Computed values

compound & functional & remark & result \\
\hline
adsorbed TiHBr$_{3}$ on the Al-terminated γ-TiAl(110) surface & rev-vdW-DF2 & - & minimum Ti-Ti bond length between adsorbate and surface 2.74 Å; nearest-neighbour Ti_ads–Al_surf distance 2.80 Å; nearest-neighbour Br_ads–Al_surf distance 2.50 Å; nearest-neighbour H_ads–Al_surf distance 1.73 Å; longest titanium-bromine bond length in the adsorbate 2.65 Å; d_Ti–H of the adsorbed species 1.84 Å \\
TiBr$_{4}$ adspecies on the Al termination of Al$_{3}$Ti(110) & rev-vdW-DF2 & the program warned about an electronic state & minimum Ti-Ti bond length between adsorbate and surface 2.81 Å; nearest-neighbour Ti_ads–Al_surf distance 3.02 Å; nearest-neighbour Br_ads–Al_surf distance 2.52 Å; longest titanium-bromine bond length in the adsorbate 2.61 Å \\